Calculated properties

KMgBi (P4/nmm), compare: elements | PBEsol | PBEsol equilibrium volume 33.01 Å^3/atom | PBEsol formation energy -0.504 eV/atom